First-principles data

When the (001) surface of wulfenite (lead molybdate) in #88 (slab thickness = 15.4 Å) is calculated with r2SCAN+rVV10, the electron affinity χ is 4.38 eV.
We ran PBE on a freestanding sheet of CrOCl (chromium(III) oxychloride) in #59 (N = 2 layers) and found that its electron affinity χ is 4.82 eV.
We ran PBEsol on Mg4ZnO5(100) in #12 (slab thickness = 4.3 Å) and found that its electron affinity χ is 3.91 eV.
When Cu2InAlO4(010) in #12 (slab thickness = 4.5 Å) is calculated with LDA, the electron affinity χ is 4.48 eV.
We ran WC on Al2PSb(11-20) in #156 (slab thickness = 8.2 Å) and found that its electron affinity χ is 3.77 eV.
We ran rev-vdW-DF2 on a sheet of CdCl2-type NiCl2 in R-3m (3 layers) and found that its electron affinity χ is 5.77 eV.
When the (11-20) surface of CaCuP in P63/mmc (6.1 Å film) is calculated with PBE, the electron affinity χ is 3.65 eV.
When the (10-10) surface of SiO2 (silica) in #155 (slab thickness = 9.3 Å) is calculated with PBE, the electron affinity χ is 4.13 eV. In experiments on SiO2 (amorphous), the electron affinity is 0.9 eV (300 K, approximate).
We ran vdW-DF2 on InGaN2(010) in #8 (slab thickness = 5.0 Å) and found that its electron affinity χ is 4.99 eV.
We ran r2SCAN+D3(BJ) on Cd2ZnS3(100) in #119 (slab thickness = 8.1 Å) and found that its electron affinity χ is 4.05 eV.
When a freestanding sheet of GeBiInTe4 in #160 (1-layer) is calculated with PBE (remark: doubtful), the electron affinity χ is 4.58 eV.
We ran HSE06@PBE on GaAlN2(11-20) in #156 (slab thickness = 4.7 Å) and found that its electron affinity χ is 3.48 eV.
We ran PBE on trirutile-type magnesium tantalate(001) (slab thickness = 18.4 Å) and found that its electron affinity χ is 4.60 eV.
When SrCa3O4(010) in #12 (slab thickness = 3.4 Å) is calculated with PBE+D3, the electron affinity χ is 1.31 eV.
We ran HSE06@PBE on a (100) film of Mg5ZnO6 (about 13 Å thick, with Sn for the outermost Mg) and found that its electron affinity χ is 3.16 eV.
We ran revPBE on a (100) film of ZrO2 (about 10 Å thick, with Se for the outermost O) and found that its electron affinity χ is 4.86 eV.